DFT results

Li3Te2 in C2 | r²SCAN | ρ: 3.71 g/cm3 | cohesive energy per atom: 2.89 eV atom⁻¹
Cu5O4F in P1 | r²SCAN | ρ: 6.05 g/cm3 | formation energy with respect to competing phases: 31 meV atom⁻¹
molybdenum germanide (Mo9Ge) in P4_2/mmc | r²SCAN | ρ: 9.99 g/cm3 | formation energy with respect to competing phases: 105 meV atom⁻¹ | cohesive energy per atom: 5.41 eV atom⁻¹ | total DOS at the Fermi energy: 0.74 per eV per atom
intermetallic Co2Rh in Pnma | r²SCAN | ρ: 10.12 g/cm3 | formation energy with respect to competing phases: 1 meV atom⁻¹ | cohesive energy per atom: 4.98 eV atom⁻¹ | total DOS at the Fermi energy: 0.63 per eV per atom
magnesium iron vanadium oxide (MgFe7V4O16) in P2/m | r²SCAN | ρ: 4.96 g/cm3 | formation energy with respect to competing phases: -3 meV atom⁻¹ | cohesive energy per atom: 5.61 eV atom⁻¹ | total DOS at the Fermi energy: 0.13 per eV per atom
zinc iron technetium oxide (Zn2Fe2Tc2O9) in P-3c1 | r²SCAN | ρ: 6.15 g/cm3 | cohesive energy per atom: 4.98 eV atom⁻¹
molybdenum manganese carbide (Mo2Mn2C) in Fd-3m | r²SCAN | ρ: 8.29 g/cm3 | cohesive energy per atom: 5.03 eV atom⁻¹ | total DOS at the Fermi energy: 0.497 per eV per atom
ruthenium silicide (Ru2Si) in Pnma | r²SCAN | ρ: 9.81 g/cm3 | cohesive energy per atom: 6.15 eV atom⁻¹ | total DOS at the Fermi energy: 0.726 per eV per atom [lab value: density = 9.749 g/cm³ (X-ray)]
CuInSnSiN4 in P2_1/c | r2SCAN+rVV10 | ρ: 6.39 g/cm3 | cohesive energy per atom: 4.67 eV atom⁻¹
zirconium tantalum vanadium selenide (ZrTaV2Se6) in C2/m | r2SCAN+rVV10 | ρ: 7.24 g/cm3 | formation energy with respect to competing phases: 305 meV atom⁻¹ | cohesive energy per atom: 4.93 eV atom⁻¹ | total DOS at the Fermi energy: 0.39 per eV per atom
CoRu3 in R-3m | r²SCAN | ρ: 11.60 g/cm3 | formation energy with respect to competing phases: 64 meV atom⁻¹ | cohesive energy per atom: 5.84 eV atom⁻¹ | total DOS at the Fermi energy: 0.87 per eV per atom
intermetallic Ta19Ir18Cu3 in P4/nmm | r²SCAN | ρ: 18.90 g/cm3 | formation energy with respect to competing phases: 22 meV atom⁻¹ | cohesive energy per atom: 7.85 eV atom⁻¹ | total DOS at the Fermi energy: 0.67 per eV per atom
lanthanum hafnium cobalt silicide (LaHfCoSi) in Pmm2 | r²SCAN | ρ: 7.89 g/cm3 | formation energy with respect to competing phases: 66 meV atom⁻¹ | cohesive energy per atom: 5.49 eV atom⁻¹ | total DOS at the Fermi energy: 0.52 per eV per atom
lithium iron molybdenum oxide (Li2FeMoO4) in I-4m2 | r2SCAN+U | ρ: 5.07 g/cm3 | formation energy with respect to competing phases: 11 meV atom⁻¹
CuSc2Te2F4 in C2/m | r2SCAN+rVV10 | ρ: 4.44 g/cm3 | formation energy with respect to competing phases: 44 meV atom⁻¹ | cohesive energy per atom: 5.12 eV atom⁻¹ | total DOS at the Fermi energy: 0.17 per eV per atom
zirconium tin tungsten nitride (ZrSnW2N6) in P3 | r2SCAN+rVV10 | ρ: 6.83 g/cm3 | formation energy with respect to competing phases: 63 meV atom⁻¹ | cohesive energy per atom: 6.20 eV atom⁻¹ | total DOS at the Fermi energy: 0.07 per eV per atom